Computed values

r²SCAN-D4/SMD//B3LYP-D4 run on aqueous-phase Ge–O hydrolysis of GeF3-OSiH3, a cluster mimicking the oxide on SiGe, with H3O⁺ as the acid, 3 further explicit waters, etchant at 1 mol/L, associative path (remark: this method missed its lab check; in ωB97M-V/SMD it lies below a neighboring minimum, so is no barrier from that side) finished: ΔG(TS4) vs. separated reactants (H transfer, 25 °C) = -13.8 kJ mol⁻¹
ωB97M-V/SMD//B3LYP-D4 run on splitting of the Si–N linkage of Si(NH2)F2-NHSiH3 (a molecular model of silicon nitride) by a pair of HF molecules in aqueous media, 3 further explicit waters, etchant at 1 mol/L, its parts already together, associative path (remark: this method missed its lab check; no saddle was found, so a constrained structure stands in for it) finished: TS4 Gibbs energy ΔG referenced to the separate reactants at 25 °C (Si–N bond rupture) = -68.8 kJ mol⁻¹
LC-ωPBE-D3(BJ)/SMD//B3LYP-D4 run on Si-N bond breaking by H2O (NH3-assisted, aqueous, Si3N4 cluster model Si(NH2)F2-NHSiH3), 3 further explicit waters, etchant at 1 mol/L, associative path (remark: this method missed its lab check; in ωB97M-V/SMD it lies below a neighboring minimum, so is no barrier from that side) finished: ΔG(TS4) vs. separated reactants (H transfer, 25 °C) = -8.9 kJ mol⁻¹, Gibbs free energy of TS5 (H transfer) relative to the separated reactants at 25 °C = -14.2 kJ mol⁻¹
PBE0-D3(BJ)/SMD//B3LYP-D4 run on aqueous-phase Si–N bond cleavage by H2O, assisted by H3PO4, at the Si(NH2)2-NH linkage of the ring Si(NH2)2NH(SiH2NH)3 (cluster model of silicon nitride), 3 further explicit waters, etchant at 1 mol/L, associative path (remark: this method missed its lab check; in ωB97M-V/SMD it lies below a neighboring minimum, so is no barrier from that side) finished: ΔG(TS4) vs. separated reactants (H transfer, 25 °C) = -31.5 kJ mol⁻¹
LC-ωPBE-D3(BJ)/SMD//B3LYP-D4 run on the aqueous cleavage of the W-O bond of WO2(OH)-OWO2OH (a cluster model of WO3) by H3PO4, 4 further explicit waters, etchant at 1 mol/L, a path on which the metal first binds the new group (remark: this method missed its lab check; includes the metal's uptake of water; the metal may hold too few waters; forms with a further bridge, which can be much lower, were left out) finished: TS4 Gibbs energy ΔG referenced to the separate reactants at 25 °C (W–O bond rupture) = -16.4 kJ mol⁻¹, ΔG(separated reactants → product complex) at 25 °C = -40.1 kJ mol⁻¹
r²SCAN-D4/SMD//B3LYP-D4 run on the aqueous cleavage of the Ge-O bond of GeF3-OSi(OH)3 (a cluster model of a silicate of Ge) by F⁻, 3 further explicit waters, etchant at 1 mol/L, associative path (remark: this method missed its lab check) finished: TS4 Gibbs energy ΔG referenced to the separate reactants at 25 °C (Ge–O bond rupture) = -63.6 kJ mol⁻¹, ΔG(separated reactants → product complex) at 25 °C = -93.6 kJ mol⁻¹
LC-ωPBE-D3(BJ)/SMD//B3LYP-D4 run on aqueous-phase scission of the silicon–nitrogen bond in SiF3-NHSi(CH3)3 (a molecular model for SiCN) by the HF2⁻ ion, 3 further explicit waters, etchant at 1 mol/L, associative path (remark: this method missed its lab check) finished: ΔG‡ of TS4 measured from the separated reactants at 25 °C (Si–N scission and H transfer) = -5.6 kJ mol⁻¹, ΔG(separated reactants → product complex) at 25 °C = -78.1 kJ mol⁻¹
PBE0-D3(BJ)/SMD//B3LYP-D4 run on aqueous SiF2O(SiH2O) + H3PO4 ring-opening reaction (Si–O scission at SiF2-O, cluster model of strained SiO2), 3 further explicit waters, etchant at 1 mol/L, associative path (remark: this method missed its lab check; in ωB97M-V/SMD it lies below a neighboring minimum, so is no barrier from that side) finished: ΔG(TS4) vs. separated reactants (H transfer, 25 °C) = -19.7 kJ mol⁻¹
r²SCAN-D4/SMD//B3LYP-D4 run on the aqueous cleavage of the Si-N bond of SiF3-NHBH2 (a cluster model of SiBN) by water (helped by H3PO4), 3 further explicit waters, etchant at 1 mol/L, associative path (remark: this method missed its lab check) finished: TS4 Gibbs energy ΔG referenced to the separate reactants at 25 °C (Si–N bond rupture) = 22.6 kJ mol⁻¹, ΔG(separated reactants → product complex) at 25 °C = -30.4 kJ mol⁻¹
ωB97M-V/C-PCM//B3LYP-D4 run on the aqueous cleavage of the Si-O bond of SiF3-OSi(OH)3 (a cluster model of SiO2) by acid hydrolysis with H3O⁺, 4 further explicit waters, etchant at 1 mol/L, associative path (remark: this method missed its lab check; probably too high, as the hydronium must stay beside the bond) finished: TS4 Gibbs energy ΔG referenced to the separate reactants at 25 °C (Si–O bond rupture) = 63.1 kJ mol⁻¹, ΔG(separated reactants → product complex) at 25 °C = 42.7 kJ mol⁻¹
LC-ωPBE-D3(BJ)/SMD//B3LYP-D4 run on breaking of the Si-N bond by OH⁻(aq) in SiN_x modeled as the cluster Si(NH2)2(OH)-NHSiH3, 6 further explicit waters, etchant at 1 mol/L, associative path (remark: this method missed its lab check) finished: ΔG(TS4) vs. separated reactants (H transfer, 25 °C) = 22.5 kJ mol⁻¹, free energy of the adduct INT4 relative to the isolated reactants at 25 °C = 16.0 kJ mol⁻¹, relative Gibbs free energy of TS5 vs. separated reactants (Si–N cleavage with H transfer, 25 °C) = 19.3 kJ mol⁻¹, ΔG(separated reactants → product complex) at 25 °C = -30.2 kJ mol⁻¹